Simulation summary

compound; space group; method; mean atomic volume [Å³ per atom]
CrTi4N5; C2/m; r²SCAN; 9.4
Bi2Mg8O11; P-1; r2SCAN+U; 11.2